monoclinic Ti2Ag3 [C2/m, No. 12] / SevenNet-l3i5 (machine-learned potential) / volume 17.2 Å³/atom
orthorhombic AlB4N5 [Imm2, No. 44], under 12 GPa / OFR2 / volume 6.6 Å³/atom
Ti2CGe MAX phase [P63/mmc, No. 194], (10-10) in-plane biaxial strain of +1% / HSE06 / volume 13.3 Å³/atom
rhombohedral In2Al5As6Sb [R3m, No. 160] / r2SCAN+D3(BJ) / volume 24.9 Å³/atom